We ran r²SCAN on the (10-10) surface plane of PdCu2Be3 (space group P-3m1) and found that its workfunction is 4.58 eV.

We ran r²SCAN on the (110) surface of BaAuSi (space group P213) and found that its workfunction is 2.13 eV.

When the (20-1) surface of Y2GaSn (space group P21/m) is calculated with r²SCAN, the workfunction is 3.35 eV.

We ran r²SCAN on the (10-10) surface of Al2C (space group P63/mmc) and found that its workfunction is 3.28 eV.

We ran r²SCAN+rVV10 on the (0001) surface of BaYb4Te5 (space group R-3m) and found that its workfunction is 2.39 eV.

When the (2-11) surface plane of CaYSi2Te6 (space group P-1) is calculated with r²SCAN+rVV10, the workfunction is 5.40 eV.

When the (211) surface plane of NaPaPd6 (space group P4/mmm) is calculated with r²SCAN, the workfunction is 3.69 eV.

We ran r²SCAN on the (100) surface plane of MnRh3IrGa3 (space group Fd-3m) and found that its workfunction is 4.22 eV.

We ran r²SCAN on the (11-23) surface plane of Sm2TaC2N (space group P-3m1) and found that its workfunction is 2.18 eV.

We ran r²SCAN on the (111) surface plane of YB6 (space group Pm-3m) and found that its workfunction is 4.17 eV. In the lab, YB6 (Pm-3m) shows a work function of 2.22 eV (Richardson work function, thermionic emission).

We ran r²SCAN+rVV10 on the (01-11) surface plane of LuScSb2 (space group P-3m1) and found that its workfunction is 3.30 eV.

We ran r²SCAN on the (20-3) surface plane of Ti5O7 (space group C2/m) and found that its workfunction is 2.54 eV.

When the (151) surface plane of RbMo2O6 (space group Cmmm) is calculated with r²SCAN, the workfunction is 4.37 eV.

We ran r²SCAN on the (100) surface plane of Zn2Ga7As9 (space group Imm2) and found that its workfunction is 5.38 eV.

We ran r²SCAN on the (100) surface plane of fcc Hg and found that its workfunction is 4.58 eV. Measurements on Hg (solid, R-3m) find a work function of 4.46 eV (polycrystal, 173 K, photoemission).

We ran r²SCAN on the (11-26) surface plane of Ti3N (space group R-3c) and found that its workfunction is 3.32 eV.

When the (001) surface plane of BaCuGe (space group Pnma) is calculated with r²SCAN, the workfunction is 2.02 eV.

When the (110) surface plane of Mn3NiSb3 (space group Pnma) is calculated with r²SCAN, the workfunction is 4.33 eV.

When the (100) surface of Zr6CuAu2 (space group Fmmm) is calculated with r²SCAN, the workfunction is 3.75 eV.

We ran PBEsol on the (10-12) surface plane of ThRuZnH2 (space group P6_3/mmc) and found that its workfunction is 3.90 eV.

When the (0001) surface of Tl3Hf2Zr4N4 (space group P-6m2) is calculated with r²SCAN, the workfunction is 4.21 eV.

We ran PBEsol on the (103) surface of CaPd2Ga2 (space group I4/mmm) and found that its workfunction is 4.00 eV.

When the (201) surface of AgBi2Te4 (space group C2/m) is calculated with r²SCAN+rVV10, the workfunction is 4.92 eV.

When the (121) surface plane of Cr2Mn2SiB4 (space group Immm) is calculated with r²SCAN, the workfunction is 4.86 eV.